the Al0.375Ga0.625As–Al0.9375Ga0.0625As heterointerface, pseudomorphic on Al0.375Ga0.625As(001) was studied in HSE06 + spin-orbit coupling, where its CBO (Al0.9375Ga0.0625As − Al0.375Ga0.625As) equals -0.158 eV, its VBO (Al0.375Ga0.625As − Al0.9375Ga0.0625As) equals 0.327 eV, its calculated band gap Eg of Al0.375Ga0.625As equals 1.807 eV and its calculated band gap Eg of Al0.9375Ga0.0625As equals 1.976 eV.
Within r²SCAN, WSi2 in contact with Ge(110) is found to have a specific interface energy γi of 1.81 J m⁻².